Simulation summary

[rev-vdW-DF2] β-Si3N4(0001) with 6.0 NH2 and 6.0 NH per nm², band of the N-H stretch of hydrogen-bonded NH bonded to two B and Si (one mode per cell) at the reacting site after the step N-H* + B2H6 → N-B2H5* + H2, 1.5 nm² cell (remark: not checked against measurements; the product may have lower forms): IR band intensity per simulation cell (electric field along the surface normal) = 73 km/mol
[LDA on r2SCAN+rVV10 geometries] free-standing ZrO2 slab (parent phase: antipolar orthorhombic Pbca, orientation: (211), cation layers: 5), indices for (a, b, c) = (10.1, 5.3, 5.1) Å, 3 HF(ads) per 91 Å² on each side (remark: not checked against measurements): surface energy σ (mean of both faces, relative to the crystal and free HF at 0 K) = 0.25 J/m2, formation energy relative to monoclinic P21/c bulk and gas-phase HF at 0 K = 98.3 meV per cation, E(parent bulk) − E(monoclinic P21/c bulk) = 26.4 meV per cation, binding energy per adsorbed HF relative to the pristine film (negative for favorable binding) = -2.239 eV